Within rev-vdW-DF2//r2SCAN+rVV10, the reaction N(surface) + 3/2 Cl2(g) → 3 Cl(surface) + 1/2 N2(g) on initially bare TiN(111), ending in Ti, after replacing 1.1 N per nm² by 3 Cl each (periodic surface cell, 0.93 nm² in area) (remark: not checked against measurements; its electronic state is in doubt) is found to have an average ΔE of reaction over the coverage range from zero to the present coverage of -7.90 eV.

The reaction OH(surface) + 1/2 Cl2(g) → Cl(surface) + 1/2 O2(g) + 1/2 H2(g) on hydroxylated (0001) surface of wurtzite ZnO with 5.6 nm⁻² bridging OH, after Cl-for-OH exchange of 1.8 nm⁻² (periodic surface cell, 1.08 nm² in area) was studied in RPBE//r2SCAN+rVV10 (remark: not checked against measurements; a rebuilt layer, which a real surface needn't reach; the polar slab has an unscreened field), where its average ΔE of reaction over the coverage range from zero to the present coverage equals 0.37 eV.

The reaction H(surface) + 1/2 Br2(g) → Br(surface) + 1/2 H2(g) on Si0.5Ge0.5(100)-(2×1), with one H on each dimer atom, after replacing 6.5 H per nm² by Br (1.23 nm² cell) was studied in rev-vdW-DF2//r2SCAN+rVV10 (remark: r2SCAN+rVV10 missed its lab check on metals; one random arrangement of the alloy), where its average ΔE of reaction over the coverage range from zero to the present coverage equals -1.27 eV.

The reaction O(surface) + 2 HF(g) → 2 F(surface) + H2O(g) on initially bare bixbyite In2O3(111), after replacing 1.7 O per nm² by 2 F each (1.78 nm² cell) was studied in rev-vdW-DF2//r2SCAN+rVV10 (remark: not checked against measurements), where its average ΔE of reaction over the coverage range from zero to the present coverage equals -1.92 eV and its average ΔE of reaction over the coverage range from 0.6 per nm² to the present coverage equals -1.89 eV.

The reaction H(g) → H(surface) on H-adsorbed Pt(111) (θ = 3.7 H/nm², initially adsorbate-free surface) (periodic surface cell, 0.80 nm² in area) was studied in RPBE//r2SCAN+rVV10 (remark: r2SCAN+rVV10 missed its lab check; r2SCAN+rVV10's magnetism here may be an artefact), where its average ΔE of reaction over the coverage range from zero to the present coverage equals -2.64 eV.

The reaction HCl(g) → HCl(surface, split or whole) on rearranged form of amorphous Si3N4 with NH2 and NH, after adsorbing 6.9 HCl per nm² (1.16 nm² cell) was studied in HSE06//r2SCAN+rVV10 (remark: not checked against measurements; a rebuilt layer, which a real surface needn't reach; its edge-sharing tetrahedra may be unusually reactive; one patch of a glass that a learned potential made), where its average ΔE of reaction over the coverage range from zero to the present coverage equals -1.11 eV and its average ΔE of reaction over the coverage range from 5.2 per nm² to the present coverage equals -0.76 eV.

Within rev-vdW-DF2//r2SCAN+rVV10, the reaction 1/2 Cl2(g) → Cl(surface) on initially bare Ag(100), after adsorbing 12.0 Cl per nm² (1.33 nm² cell) (remark: r2SCAN+rVV10 missed its lab check; a rebuilt layer, which a real surface needn't reach) is found to have an average ΔE of reaction over the coverage range from zero to the present coverage of -1.35 eV and an average ΔE of reaction over the coverage range from 9.0 per nm² to the present coverage of -1.06 eV.

The reaction HF(g) → HF(surface, split or whole) on restructured clean m-HfO2(001) after adsorption of 5.7 HF molecules per nm² (periodic surface cell, 1.05 nm² in area) was studied in rev-vdW-DF2//r2SCAN+rVV10 (remark: not checked against measurements; a rebuilt layer, which a real surface needn't reach), where its average ΔE of reaction over the coverage range from zero to the present coverage equals -1.97 eV and its average ΔE of reaction over the coverage range from 2.8 per nm² to the present coverage equals -1.69 eV.

Within RPBE//r2SCAN+rVV10, the reaction HF(g) → HF(surface, split or whole) on originally adsorbate-free amorphous InGaZnO4 following an uptake of 12.0 HF per nm² (periodic surface cell, 1.16 nm² in area) (remark: not checked against measurements; a rebuilt layer, which a real surface needn't reach; one patch of a glass that a learned potential made) is found to have an average ΔE of reaction over the coverage range from zero to the present coverage of -0.84 eV and an average ΔE of reaction over the coverage range from 7.7 per nm² to the present coverage of -0.62 eV.

The reaction H2O(g) → O(surface) + H2(g) on initially bare Rh(100), after adsorbing 0.9 O per nm² (1.15 nm² cell) was studied in RPBE//r2SCAN+rVV10 (remark: r2SCAN+rVV10 missed its lab check), where its average ΔE of reaction over the coverage range from zero to the present coverage equals 0.67 eV.

The reaction 1/2 F2(g) → F(surface) on initially bare Cu(110), after adsorbing 11.2 F per nm² (0.72 nm² cell) was studied in rev-vdW-DF2//r2SCAN+rVV10 (remark: r2SCAN+rVV10 missed its lab check; a rebuilt layer, which a real surface needn't reach), where its average ΔE of reaction over the coverage range from zero to the present coverage equals -2.80 eV and its average ΔE of reaction over the coverage range from 8.4 per nm² to the present coverage equals -2.47 eV.

The reaction 1/2 F2(g) → F(surface) on InP(110) surface carrying 16.3 adsorbed fluorine atoms per nm², with no adsorbates beforehand (periodic surface cell, 1.47 nm² in area) was studied in HSE06//r2SCAN+rVV10 (remark: r2SCAN+rVV10 missed its lab check on metals; a rebuilt layer, which a real surface needn't reach), where its average ΔE of reaction over the coverage range from zero to the present coverage equals -3.33 eV and its average ΔE of reaction over the coverage range from 12.2 per nm² to the present coverage equals -3.26 eV.

The reaction HF(g) → HF(surface, split or whole) on (0001) surface of α-Al2O3 with 5.1 HF per nm² adsorbed on the clean surface (periodic surface cell, 1.37 nm² in area) was studied in HSE06//r2SCAN+rVV10 (remark: not checked against measurements; a rebuilt layer, which a real surface needn't reach), where its average ΔE of reaction over the coverage range from zero to the present coverage equals -2.10 eV and its average ΔE of reaction over the coverage range from 2.9 per nm² to the present coverage equals -1.99 eV.

The reaction OH(surface) + HF(g) → F(surface) + H2O(g) on OH-terminated β-Ga2O3(010) (5.8 terminal and 5.8 bridging groups per nm²) after exchange of 11.6 OH groups per nm² for fluorine (periodic surface cell, 1.37 nm² in area) was studied in r2SCAN+rVV10 (remark: not checked against measurements; a rebuilt layer, which a real surface needn't reach), where its average ΔE of reaction over the coverage range from zero to the present coverage equals -0.14 eV and its average ΔE of reaction over the coverage range from 8.7 per nm² to the present coverage equals 0.26 eV.

The reaction Cl(surface) + 1/2 F2(g) → F(surface) + 1/2 Cl2(g) on (2×1)-reconstructed Si(100) with one Cl on every dimer atom after Cl→F exchange of 0.8 per nm² (periodic surface cell, 1.18 nm² in area) was studied in r2SCAN+rVV10 (remark: this method missed its lab check on metals), where its average ΔE of reaction over the coverage range from zero to the present coverage equals -2.03 eV.

Within rev-vdW-DF2//r2SCAN+rVV10, the reaction 1/2 F2(g) → F(surface) on F-adsorbed Ir(111) (θ = 23.6 F/nm², initially adsorbate-free surface) (periodic surface cell, 0.76 nm² in area) (remark: r2SCAN+rVV10 missed its lab check; a rebuilt layer, which a real surface needn't reach) is found to have an average ΔE of reaction over the coverage range from zero to the present coverage of -2.09 eV and an average ΔE of reaction over the coverage range from 15.7 per nm² to the present coverage of -1.47 eV.

The reaction H2S(g) → S(surface) + H2(g) on S-adsorbed Al(111) (θ = 7.3 S/nm², initially adsorbate-free surface) (periodic surface cell, 0.83 nm² in area) was studied in rev-vdW-DF2//r2SCAN+rVV10 (remark: r2SCAN+rVV10 missed its lab check; a rebuilt layer, which a real surface needn't reach), where its average ΔE of reaction over the coverage range from zero to the present coverage equals -1.73 eV.

The reaction 1/2 Cl2(g) → Cl(surface) on Cl-adsorbed W(110) (θ = 3.5 Cl/nm², initially adsorbate-free surface) (periodic surface cell, 0.85 nm² in area) was studied in r2SCAN+rVV10 (remark: this method missed its lab check), where its average ΔE of reaction over the coverage range from zero to the present coverage equals -3.08 eV and its average ΔE of reaction over the coverage range from 1.2 per nm² to the present coverage equals -3.08 eV.

The reaction O(surface) + Cl2(g) → 2 Cl(surface) + 1/2 O2(g) on initially unmodified, bare monoclinic ZrO2(-111) in which 3.0 O per square nanometre have each given way to 2 Cl (periodic surface cell, 1.33 nm² in area) was studied in RPBE//r2SCAN+rVV10 (remark: not checked against measurements), where its average ΔE of reaction over the coverage range from zero to the present coverage equals -0.28 eV.

Within HSE06//r2SCAN+rVV10, the reaction O(surface) + 2 HF(g) → 2 F(surface) + H2O(g) on initially clean anatase TiO2(101) after substitution of 0.9 O atoms per nm², each by 2 F (periodic surface cell, 1.16 nm² in area) (remark: not checked against measurements) is found to have an average ΔE of reaction over the coverage range from zero to the present coverage of -1.33 eV.

The reaction Cl(g) → Cl(surface) on Cl-adsorbed Ru(0001) (θ = 15.9 Cl/nm², initially adsorbate-free surface) (periodic surface cell, 0.76 nm² in area) was studied in r2SCAN+rVV10 (remark: this method missed its lab check; a rebuilt layer, which a real surface needn't reach), where its average ΔE of reaction over the coverage range from zero to the present coverage equals -2.91 eV.

Within r2SCAN+rVV10, the reaction 1/2 F2(g) → F(surface) on initially bare Ge(100), with buckled dimers (p(2×2)), after adsorbing 12.5 F per nm² (1.28 nm² cell) (remark: this method missed its lab check on metals; a rebuilt layer, which a real surface needn't reach) is found to have an average ΔE of reaction over the coverage range from zero to the present coverage of -3.60 eV and an average ΔE of reaction over the coverage range from 9.4 per nm² to the present coverage of -3.44 eV.

The reaction O(surface) + 2 HF(g) → 2 F(surface) + H2O(g) on α-cristobalite SiO2(101) (initially 4.9 F/nm²) after 2.5 (O → 2 F) exchanges per nm² (periodic surface cell, 1.63 nm² in area) was studied in r2SCAN+rVV10 (remark: not checked against measurements), where its average ΔE of reaction over the coverage range from zero to the present coverage equals -0.90 eV and its average ΔE of reaction over the coverage range from 1.8 per nm² to the present coverage equals -1.25 eV.

The reaction H2O(g) → O(surface) + H2(g) on initially unpassivated, dimerized diamond (100) in the symmetric (2×1) structure, after adsorbing 15.8 oxygen atoms per nm² (periodic surface cell, 1.01 nm² in area) was studied in rev-vdW-DF2//r2SCAN+rVV10 (remark: r2SCAN+rVV10 missed its lab check on metals; a rebuilt layer, which a real surface needn't reach; r2SCAN+rVV10's magnetism here may be an artefact), where its average ΔE of reaction over the coverage range from zero to the present coverage equals -0.50 eV.